Q: What does DFT (r2SCAN) give for monoclinic Fe6Al2PN [C2/m]?
A: The density of states within about 0.2 eV of the Fermi level is 0.608 states/eV per atom, the spin polarisation near the Fermi level is -29.99 % and the largest spin moment on one atom is 2.601 μB.

Task: estimate the MACE-MPA-0 (machine-learned potential) result for monoclinic V10Fe [C2/m] (remark: without LO-TO splitting).
Answer: highest zone-center phonon 266 cm-1

Q: What does DFT (r2SCAN) give for Lu6Se5 [C2/m]?
A: The bulk modulus is 80 GPa.

Task: estimate the MS1 result for trigonal CoAu3C6N6 [P-31m].
Answer: hole mass (harmonic mean over directions) 0.950 m_e